DFT results

diffusion of Al along the coincidence interface between Ir(111) and Ti-terminated TiN(111), 16:13 coincidence cell, rotation angle 13.9°, TiN strained by 0.8% and 0.8% | RPBE (remark: the same calculation in r2SCAN missed its lab check; an idealized interface; metastable, as the host can rebuild around the defect) | energy of the pair of substitutional Al and a vacancy on Ir sites above the most stable state of Al there: 1.11 eV